Calculated properties

RPBE//rev-vdW-DF2 predicts that the reaction Ru(C2H5)Cp(CO)2* → Ru(C2H5)Cp(CO)* + CO* on Ru(0001) (remark: this method puts whole depositions too far uphill) has an energy change of the surface reaction, each species adsorbed on its own of -0.71 eV. RPBE//rev-vdW-DF2 gives the CH2C(O)CHN(CH2)CH2O* fragmentation step giving CH2NCHC(CH2)O* + HCHO* on an Cu(111) slab (remark: not checked against measurements) an energy change of the surface reaction, each species adsorbed on its own of 0.62 eV. rev-vdW-DF2//r2SCAN+rVV10 gives the reaction [C2H3O2]* + MoOF4 → F* + [C2H3O2]MoOF3 at a full inhibitor layer of acetic acid (bound by AcOH + OH* → C2H3O2* + H2O; 3.4 per nm²) on a-SiO2 slab with 4.1 surface OH per nm² (1.45 nm² cell) (remark: not checked against measurements; one patch of a glass that a learned potential made; the slab has a lower form) an energy change of reaction from isolated reactants to adsorbed products of -0.98 eV and an energy of the separated products relative to the separated reactants of -0.21 eV. optB88-vdW//rev-vdW-DF2 gives the Rh(C2H4)2* fragmentation step giving Rh(C2H4)* + C2H4* on an Rh(211) slab (remark: this method puts whole depositions too far uphill; a pose with a barely broken bond is lower) an energy change of the surface reaction, each species adsorbed on its own of -0.40 eV. r2SCAN+rVV10 gives the reaction [C2H3O2]* + HfCl4 → Cl* + [C2H3O2]HfCl3* at a full inhibitor layer of acetic acid (bound by AcOH → C2H3O2* + ½ H2; 7.2 per nm²) on bare Pt(111) (1.67 nm² cell) (remark: not checked against measurements; includes a rearrangement of the surface) an energy change of reaction from isolated reactants to adsorbed products of -1.58 eV. optB88-vdW//rev-vdW-DF2 gives SiBr3N(CH3)2* → SiBr2N(CH3)2* + Br* on the Si-terminated (10-11) surface of hexagonal MoSi2 (remark: not checked against measurements; the surface itself rearranges) an energy change of the surface reaction, each species adsorbed on its own of -1.23 eV. RPBE//rev-vdW-DF2 predicts that the reaction MoCp2Cl2* + H* → MoCp2Cl* + HCl* on Mo(110) (remark: this method puts whole depositions too far uphill) has an energy change of the surface reaction, each species adsorbed on its own of -0.28 eV. rev-vdW-DF2 predicts that the surface reaction IrF5(ads) + AlH3F(ads) → IrHF5(ads) + AlH2F(ads) on Al/Ir-terminated IrAl(110) (remark: this method puts whole depositions too far uphill; a bond is so stretched that an adsorbate may be little more than its pieces) has an energy change of the surface reaction, each species adsorbed on its own of 0.55 eV. r2SCAN+rVV10 gives the reaction H* + H* → H2(g) (recombinative desorption) at neighbouring atoms of two dimers in one row (Ge-H and Ge-H) on otherwise bare Ge(001)-(2×1) (2.56 nm² cell) (remark: not checked against measurements) a reaction energy including product desorption of 1.01 eV, a reaction energy with products still adsorbed of 0.95 eV and an E_des of the gaseous product of 0.06 eV. r2SCAN+rVV10//rev-vdW-DF2 predicts that dissociation of adsorbed P2 into 2 adsorbed P atoms on Al/Co-terminated CoAl(110) (remark: not checked against measurements; the slab's lower magnetic state isn't used) has an energy change of the surface reaction, each species adsorbed on its own of -0.80 eV. ωB97M-V//r2SCAN+rVV10 gives the reaction HfCpCl3 → Hf(C5H5)Cl2* + Cl* (HfCpCl3 = trichloro(cyclopentadienyl)hafnium) on a-HfO2 slab with 6.7 surface OH per nm² (1.19 nm² cell) (remark: not checked against measurements; one patch of a glass that a learned potential made) an energy change of reaction from isolated reactants to adsorbed products of -2.25 eV. optB88-vdW//r2SCAN+rVV10 predicts that the reaction CoCp2 → C10H9Co* + H* (by C-H scission; CoCp2 = bis(cyclopentadienyl)cobalt) at a full inhibitor layer of aniline (bound by aniline → C6H6N* + ½ H2; 2.0 per nm²), less one molecule per cell, on pristine Co(0001) (1.47 nm² cell) (remark: not checked against measurements; its electronic state is in doubt) has an energy change of reaction from isolated reactants to adsorbed products of -1.60 eV.